First-principles data

With r²SCAN+rVV10, we obtain for N dopant on the O site at the 180° (010) domain wall in orthorhombic Pca2_1 HfO₂ (tetragonal order retained and polar layers in registry across the DW, defect charge -1, site (0.25, 0.75, 0.25) of the nonpolar reference cell, O site coordination 3, 1 defect/53 Å² of DW) a shortest bond of N (at its best place at the wall) of 2.05 Å, a Bader charge of N (at its best place at the wall) of -1.77 e, a shortest bond of N (in its preferred domain) of 1.99 Å and a Bader charge of N (in its preferred domain) of -1.70 e.